Simulation summary

derived from HSE06, and from the study of self-trapping (r2SCAN, with the carrier's self-interaction removed), with any spin-orbit correction run on Rb6Al3H4F11 [P4/mmm] finished: computed E_g (incl. any SOC shift) − STH level depth = 1.53 eV
derived from HSE06, and from the study of self-trapping (r2SCAN+rVV10, with the carrier's self-interaction removed), with any spin-orbit correction run on NaCaHO [Pm] finished: computed E_g (incl. any SOC shift) − STH level depth = 3.03 eV
derived from HSE06, and from the study of self-trapping (r2SCAN, with the carrier's self-interaction removed), with any spin-orbit correction run on InAlCl4 [P212121] finished: computed E_g (incl. any SOC shift) − STH level depth = 1.90 eV
derived from HSE06, and from the study of self-trapping (r2SCAN+rVV10, with the carrier's self-interaction removed), with any spin-orbit correction run on Ge3Sb2O9 [P63/m] finished: computed E_g (incl. any SOC shift) − STH level depth = 3.74 eV
derived from HSE06, and from the study of self-trapping (r2SCAN, with the carrier's self-interaction removed), with any spin-orbit correction run on Zn2Ta2NF11 [Cmmm] finished: computed E_g (incl. any SOC shift) − STH level depth = 1.74 eV